Calculated properties

monoclinic Sr₂Pb₂Bi₂AsCl₃ in Cm / DFT (LDA) (remark: doubtful: the cell and its end members may not have kept one structure) / mixing enthalpy with respect to Cm Sr₂Pb₂As₃Cl₃ and Cm Sr₂Pb₂Bi₃Cl₃ 2.766 meV/atom